DFT results

When H adatom on bare TiN(111), Ti-terminated is calculated with rev-vdW-DF2 (remark: the program warned about an electronic state), the distance to the nearest Ti atom (at the easiest hop's saddle) is 1.92 Å, the height above the clean surface's outermost atom (at the easiest hop's saddle) is 1.22 Å, the Bader charge (at the easiest hop's saddle) is -0.64 e and the magnitude of its Hirshfeld spin moment (at the easiest hop's saddle) is 0.02 μB.
When a single Cl adatom on Ti(0001) is calculated with PBEsol (remark: the program warned about an electronic state), the distance to the nearest Ti atom (at its lowest site) is 2.47 Å, the height above the clean surface's outermost atom (at its lowest site) is 1.78 Å and the magnitude of its Hirshfeld spin moment (at its lowest site) is 0.02 μB.
We ran PBEsol on a single rhodium adatom on rhodium (111) with titanium on a quarter of the top-layer lattice sites (remark: the added element's arrangement is assumed) and found that its distance to the nearest Ti atom (at its lowest site) is 2.21 Å, its height above the clean surface's outermost atom (at its lowest site) is 1.80 Å, its Bader charge (at its lowest site) is -0.28 e and its magnitude of its Hirshfeld spin moment (at its lowest site) is 0.00 μB.
When a single Cu adatom on the Ta(110) surface alloy with 25 at.% Ti in the outermost layer is calculated with PBEsol (remark: the added element's arrangement is assumed), the distance to the nearest Ti atom (at the easiest hop's saddle) is 2.44 Å, the height above the clean surface's outermost atom (at the easiest hop's saddle) is 1.91 Å, the Bader charge (at the easiest hop's saddle) is -0.45 e and the magnitude of its Hirshfeld spin moment (at the easiest hop's saddle) is 0.00 μB.
We ran PBEsol on a single Ru adatom on the Cu(100) surface alloy with 25 at.% Ti in the outermost layer (remark: the adatom is metastable, as it's lower once it enters or rearranges the surface; the added element's arrangement is assumed) and found that its distance to the nearest Ti atom (at its lowest site) is 1.99 Å, its height above the clean surface's outermost atom (at its lowest site) is 1.33 Å, its Bader charge (at its lowest site) is -0.40 e and its magnitude of its Hirshfeld spin moment (at its lowest site) is 0.02 μB.